{"compound": "BaMgSeTe", "space_group": "R3m", "method": "optB86b-vdW", "remark": "doubtful", "electron effective mass [m0]": 0.17}
{"compound": "Hf2ZrTiO8", "space_group": "No. 115", "method": "GGA-PBE", "electron effective mass [m0]": 1.32}
{"compound": "LiNaTa2O6", "space_group": "No. 146", "method": "GGA-PBE", "electron effective mass [m0]": 0.81}
{"compound": "Ag6AsPS6", "space_group": "No. 146", "system": "+2.4% uniaxial deformation along [0001], cell otherwise fixed", "method": "r²SCAN", "electron effective mass [m0]": 0.48}